Simulation summary

Mg2SnSiN4 (I-42m), -1.5% uniaxial strain along [100] / r2SCAN+D3(BJ) (remark: without LO-TO splitting) / top zone-centre optical mode 796 cm^-1
TaSi₂ (tantalum disilicide) (No. 70), +2.25% shear strain between [100] and [001] / SevenNet-0 (machine-learned potential) / lowest zone-center optical phonon frequency (negative if imaginary) 94.30 cm^-1
CuPt₄ (No. 87) / AM05 / computed band gap 0.00 eV
YSc3Ga2N6 (P2/m) / rVV10 / directional harmonic mean hole mass ⟨1/mh*⟩⁻¹ 0.279 mₑ
HfAgGa (P-6m2) / PET-OMAD-S (machine-learned potential) (remark: without LO-TO splitting) / top zone-centre optical mode 221 cm^-1
Hg2ZnSe3 (Imm2) / DFT (r2SCAN) (remark: doubtful: differences from other cells or methods may come from unequal k-meshes, smearings or other settings) / frequency of the highest optical mode at Γ in the computed cell 207.2 cm^-1
Ti₂SSe₃ (No. 6), -3% uniaxial strain along [100] / r2SCAN+D3(BJ) / volume 20.7 Å³/atom
Rb₂PdOSe (No. 44), +3.6% shear strain between [010] and [001] / DFT (r2SCAN) / strain-induced change in total energy 0.595 meV per atom / τ 0.218 GPa
FeCo₄Ni (No. 156) / DFT (r2SCAN) / density of states within about 0.2 eV of the Fermi energy 0.752 states/eV per atom / spin polarization near the Fermi level -66.05 % / highest spin moment of any atom 2.837 Bohr magnetons
SrCaAg₂ (No. 38) / DFT (r2SCAN) / bulk resistivity at room temperature 13.7 μΩ-cm
CrAu₄ (No. 12), +4.5% biaxial strain in the (001) plane / PBEsol+DMFT / computed band gap 0.00 eV
ZrIrSi (Pnma) / DFT (r2SCAN) / ΔHf -1.21 eV/atom